Computed values

When CaBe2Ge2-type LaNi2As2 is calculated with DFT (LDA), the density of states N(E) averaged over approximately EF ± 0.4 eV is 0.509 states/eV per atom.

We ran GFN1-xTB (tight binding) on NbS2 (P63/mmc) and found that its density of states N(E) averaged over approximately EF ± 0.4 eV is 0.987 states/eV per atom.